compound & space group & system & functional & net magnetic moment μ [μ_B/atom] \\
\hline
tetragonal Fe$_2$NiW & I$\bar{4}$m2 & (100) slab, 3.6-Å-thick slab & r2SCAN meta-GGA & 1.36 \\
tetragonal Al$_4$Cr & I4/m & (101) slab, 12.1-Å-thick slab & HISS & 0.61 \\